DFT results

Q: What does r²SCAN with the gap of HSE06, with independent particles give for Y2Mo4O15 in P21/c?
A: The film's extinction coefficient k at 633 nm is 0.00 and the film's refractive index n at 633 nm is 2.01.

Q: What does r²SCAN with the gap of HSE06, with independent particles give for SrPbTi2O6 in Amm2?
A: The film's extinction coefficient k at 633 nm is 0.00 and the film's refractive index n at 633 nm is 2.39.

Task: estimate the r²SCAN with the gap of HSE06, with independent particles result for MgZnS2 in P-4m2.
Answer: film's extinction coefficient k at 633 nm 0.00 and film's refractive index n at 633 nm 2.18

Q: What does r²SCAN with the gap of HSE06, with independent particles give for MgCdZn2S4 in I-42m?
A: The film's extinction coefficient k at 633 nm is 0.00 and the film's refractive index n at 633 nm is 2.28.

Task: estimate the r²SCAN with the gap of HSE06, with independent particles result for In3GaO6 in Ia-3.
Answer: film's extinction coefficient k at 633 nm 0.00 and film's refractive index n at 633 nm 2.02

Task: estimate the r²SCAN with the gap of HSE06, with independent particles result for corundum-type Mg4Ta2O9.
Answer: film's extinction coefficient k at 633 nm 0.00 and film's refractive index n at 633 nm 1.92

Q: What does r²SCAN+rVV10 with the gap of HSE06, with independent particles give for BiGeTe3 in R-3?
A: The film's extinction coefficient k at 633 nm is 1.13 and the film's refractive index n at 633 nm is 5.07.

Q: What does r²SCAN with the gap of HSE06, with independent particles give for β-MgMoO4?
A: The film's extinction coefficient k at 633 nm is 0.00 and the film's refractive index n at 633 nm is 1.97.

Task: estimate the r²SCAN with the gap of HSE06, with independent particles result for Ba2HfTiO6 in Fm-3m.
Answer: film's extinction coefficient k at 633 nm 0.00 and film's refractive index n at 633 nm 2.19

Q: What does r²SCAN+rVV10 with the gap of HSE06, with independent particles give for CaTa4O11 in P6322?
A: The film's extinction coefficient k at 633 nm is 0.00 and the film's refractive index n at 633 nm is 2.13.

Task: estimate the r²SCAN+rVV10 with the gap of HSE06, with independent particles result for Sc2GeTe4 in R-3m.
Answer: film's extinction coefficient k at 633 nm 0.72 and film's refractive index n at 633 nm 4.70